pristine p(2×2)-reconstructed Ge(100) with buckled dimers, surface Ge atom (bonded to 3 Ge, and to Cl of the adsorbate; 0.7 Å below the adsorbate-free surface's top heavy atom) beside intact adsorbed Si2Cl6, adsorbed at a surface density of 0.78 × 10¹⁴ per cm² by r2SCAN on r2SCAN+rVV10 geometries (remark: at best metastable, as a reacted form is lower) => Bader atomic charge q(Ge) in the electronic ground state 0.23 e, Bader charge on Ge in the core-hole state, including the charge of the hole -0.03 e